Calculated properties

At the PBE+U level, Ba3Mn2MoO9 [No. 194] shows a net magnetic moment μ of 0.53 Bohr magnetons per atom.

At the vdW-DF-cx level, CrFe3O6 [No. 146] shows a net magnetic moment μ of 0.74 Bohr magnetons per atom.

At the HSE03 level, TiV2NbO8 [No. 12] shows a net magnetic moment μ of 0.25 Bohr magnetons per atom.

At the GGA-PBE level, HfZrVN3 [No. 44] (-2% (001) biaxial strain) shows a net magnetic moment μ of 0.22 Bohr magnetons per atom.